When dissociation of hexafluoroacetylacetonate from Mn(OH)(hfac) in the gas phase (hfac: hexafluoroacetylacetonato) is calculated with ωB97M-V//ωB97X-D3(BJ) (remark: not checked against measurements), the BDE at 0 K is 4.73 eV.
When the point defect Hg_Ge in rutile germanium dioxide (most favourable atomic arrangement for each defect charge) is calculated with r²SCAN (remark: not checked against measurements), the defect relaxation volume in charge state -2 at EF = E_VBM is 19.6 Å^3, the Ω_rel for q = -2 with EF at the conduction-band minimum is 3.1 Å^3, the slope of defect formation energy vs. (001) biaxial tensile strain, charge state -2, Fermi level at VBM is -332 meV/% and the strain derivative of the defect formation energy under uniaxial tension along [100], charge state -2, Fermi level at the VBM is -88 meV/%.
When Mn/Si(100)-p(2×2) (single adatom, clean surface with buckled dimers) is calculated with HSE06//r2SCAN+rVV10 (remark: the same calculation in r2SCAN+rVV10 missed its lab check on barriers; the adatom is metastable, as it's lower once it enters or rearranges the surface; it may sink or react before it hops; probably depends on the cell's size; assumes that the spin changes freely along the path; functionals disagree on its spin), the surface migration energy by the hopping mechanism, easiest direction is 0.372 eV and the Ed (hopping, second easiest direction) is 0.388 eV.
When Be interstitial migration in cubic niobium carbide [No. 225] is calculated with optB86b-vdW on r2SCAN geometries (remark: not checked against measurements), the migration barrier in all three dimensions is 2.14 eV and the formation energy of the highest transition state for Be migration, referenced to bulk Be is 4.93 eV.